Calculated properties

| crystal | space group | theory | result |
|---|---|---|---|
| HfCu<sub>2</sub>Zn<sub>3</sub> | P6<sub>3</sub>/mmc, hexagonal | DFT (r2SCAN) | λ at the reflectance dip 450 nm; R<sub>min</sub> at the reflectivity dip 41 % |
| Y6ReO12 | R-3 | DFT (r2SCAN) | Bader volume averaged over Y sites 12.4 Å3; Bader volume averaged over Re sites 9.8 Å3; Bader volume averaged over O sites 14.3 Å3 |
| NaCoMnCl<sub>6</sub> | C2/c, monoclinic | r2SCAN+U | electric field gradient V<sub>zz</sub> at Na -0.78 ×10²¹ V/m²; asymmetry parameter of the electric field gradient at Na 0.29; Na quadrupolar coupling constant C<sub>Q</sub> (absolute value) 1.97 MHz; highest nuclear quadrupole resonance frequency of sodium 0.998 MHz; electric field gradient V<sub>zz</sub> at Co 7.72 ×10²¹ V/m²; asymmetry parameter of the electric field gradient at Co 0.76 |
| BaSnBi | Immm, orthorhombic | r2SCAN+rVV10 | n(Ba 5p) per atom summed over filled states 6.0; centre of gravity of the occupied Ba 5p states with respect to the Fermi energy -14.28 eV; n(Sn 5s) per atom summed over filled states 1.6; centre of gravity of the occupied Sn 5s states with respect to the Fermi energy -7.01 eV; n(Sn 5p) per atom summed over filled states 3.0; centre of gravity of the occupied Sn 5p states with respect to the Fermi energy -2.35 eV |
| KCuO | I4/mmm, tetragonal | DFT (r2SCAN) | ⟨q<sub>Bader</sub>⟩(K) 0.81 e; ⟨q<sub>Bader</sub>⟩(Cu) 0.42 e; ⟨q<sub>Bader</sub>⟩(O) -1.23 e |
| Y<sub>2</sub>Co<sub>3</sub>P<sub>4</sub> | P-4m2, tetragonal | DFT (r2SCAN) | Fermi-level density of states 0.37 per eV per atom |
| LaMnGaO<sub>5</sub> | Pbam, orthorhombic | hybrid DFT (HSE06) | calculated E<sub>g</sub> 3.30 eV |
| Na<sub>2</sub>Pb<sub>3</sub>PaSe<sub>6</sub> | C2/m, monoclinic | r2SCAN+rVV10 shifted to the HSE06 gap | refractive index along the b axis at 589 nm 2.78; refractive index n at 3° from [100] (λ = 589 nm) 2.78; 589 nm index of refraction with vibration direction nearly normal to (001) 2.92 |
| Ti<sub>2</sub>TaV<sub>2</sub>B<sub>6</sub> | Cmmm, orthorhombic | DFT (r2SCAN) | n(Ti 3d) per atom summed over filled states 2.9; centre of gravity of the occupied Ti 3d states with respect to the Fermi energy -2.32 eV; n(Ta 5d) per atom summed over filled states 3.9; centre of gravity of the occupied Ta 5d states with respect to the Fermi energy -4.43 eV; n(V 3d) per atom summed over filled states 3.9; centre of gravity of the occupied V 3d states with respect to the Fermi energy -1.97 eV |
| HfMnAl<sub>2</sub> | P4/mmm, tetragonal | DFT (r2SCAN) | ε<sub>2</sub> at 0.5 eV excluding the intraband (Drude) term 64; ε<sub>2</sub> at 0.75 eV excluding the intraband (Drude) term 58; ε<sub>2</sub> at 1 eV excluding the intraband (Drude) term 43; ε<sub>2</sub> at 1.25 eV excluding the intraband (Drude) term 31; ε<sub>2</sub> at 1.5 eV excluding the intraband (Drude) term 24; ε<sub>2</sub> at 2 eV excluding the intraband (Drude) term 19 |
| Cs2Cd2Te2Se | C2/m | r2SCAN+rVV10 | energy separation between the two highest valence bands 0.17 eV |
| Ca2Pd4As3P | P-4m2 | hybrid DFT (HSE06) | calculated E<sub>g</sub> 0.00 eV |